r²SCAN on HSE06 geometries predicts that In at the Ga position neighboring Be at the Ga position in beta-gallium oxide (charge +1, spin 1, on the Ga site with 4 O at a mean 1.84 Å and the Ga site with 6 O at a mean 2.00 Å, about C1 symmetry, nucleus: O with 1 Be at 1.76 Å, 1 Ga at 2.16 Å and 1 In at 2.26 Å, with the most spin) (remark: in a test radical the isotropic part was over 25% off the all-electron value) has an isotropic ¹⁷O hyperfine coupling a of -51.1 MHz and an axial ¹⁷O hyperfine coupling b (A∥ = a + 2b) of -58.0 MHz.
HSE06 hybrid DFT gives As at the Ge position in rutile germanium dioxide (charge 0, spin 1/2, about D2h symmetry, nucleus: O with 2 Ge at 1.87 Å and 1 As at 1.95 Å, 1.95 Å from the atom with the most spin, mean of 2 alike) (remark: this charge is never the stable one) an isotropic ¹⁷O hyperfine coupling a of -115 MHz, an axial ¹⁷O hyperfine coupling b (A∥ = a + 2b) of -11.1 MHz, a quadrupole coupling eQVzz/h of ¹⁷O of 8.19 MHz, a field-gradient asymmetry η of 0.17, a net spin on the atom (in its Voronoi cell) of 0.072 electrons and a net s spin on the atom (in its PAW sphere) of 0.013 electrons.
DD-PBE0 on HSE06 geometries gives the H interstitial neighboring Al at the Hf position in o-hafnium oxide [Pca2_1, No. 29] (charge -1, spin 1/2, about C1 symmetry, nucleus: O with 4 Hf at 2.10 to 2.27 Å, 2.27 Å from the atom with the most spin) (remark: this charge is never the stable one; the electron may be partly the host's own) an isotropic ¹⁷O hyperfine coupling a of -13.1 MHz, an axial ¹⁷O hyperfine coupling b (A∥ = a + 2b) of -6.82 MHz and a net spin on the atom (in its Voronoi cell) of 0.092 electrons.
HSE06 hybrid DFT gives an O vacancy neighboring Ga at the Hf position in ordered Hf0.5Zr0.5O2 [Pc, No. 7] (polar orthorhombic phase, Hf and Zr in alternate (001) planes, charge 0, spin 1/2, on the O site with 2 Hf and 1 Zr at a mean 2.11 Å, about C1 symmetry, nucleus: O with 1 Hf at 2.03 Å, 1 Ga at 2.05 Å and 1 Zr at 2.15 Å, 2.05 Å from the atom with the most spin) (remark: this charge is never the stable one) an isotropic ¹⁷O hyperfine coupling a of -77.4 MHz, an axial ¹⁷O hyperfine coupling b (A∥ = a + 2b) of -12.2 MHz, a quadrupole coupling eQVzz/h of ¹⁷O of -2.55 MHz, a field-gradient asymmetry η of 0.74, a net spin on the atom (in its Voronoi cell) of 0.093 electrons and a net s spin on the atom (in its PAW sphere) of 0.009 electrons.